Computed values

Crystal & Symmetry & Theory & Theoretical lowest direct energy gap with spin–orbit effects [eV] \\
\hline
K$_{3}$AcSb$_{2}$O$_{6}$ & P-3m1 & r²SCAN & 3.65 \\
LiPbBiF$_{8}$ & I-4 & r²SCAN & 3.01 \\